Calculated properties

the single-layer tool (HSE06, on r2SCAN+D4's structure) run on rhombohedral AlSiS (R-3m, No. 166), orbitals: Al S Si finished: isolated monolayer bandgap (HSE06) = 1.64 eV